DFT results

At the DFT (PBEsol) level, the (101) surface of Ir4B3H (I4/mcm) (remark: perhaps lowered by a distortion) shows a surface energy of 0.6 J/m².

At the r2SCAN meta-GGA level, the Ti6Ru6OsAl (10-11) surface (R-3) shows a surface energy of 3.0 J/m².

According to r2SCAN+U, the (1-10) surface of Tl2Ba5Mn5(SO4)12 (P1) (remark: perhaps lowered by a distortion) has a surface energy of 0.5 J/m².

At the r2SCAN meta-GGA level, the Cu2MoO4 (110) surface (Fddd) shows a surface energy of 0.3 J/m².

According to r2SCAN meta-GGA, the V7Ir (213) surface (I4/mmm) has a surface energy of 3.2 J/m².

According to r2SCAN+rVV10, the Te4S5 (20-3) surface (C2) has a surface energy of 0.3 J/m².

According to r2SCAN meta-GGA, the LuCo2P2 (101) surface (I4/mmm) has a surface energy of 1.8 J/m².

According to r2SCAN meta-GGA, the (211) surface of BaSrTi2O6 (Fm-3m) has a surface energy of 1.1 J/m².